Simulation summary

Formula	Symmetry	Case	Theory	Formation energy per atom [eV atom⁻¹]
Zn2GeS4	I-4	-	r2SCAN+rVV10	-0.72
TlMgCl3	#63	nonmagnetic calculation	r2SCAN+rVV10	-1.84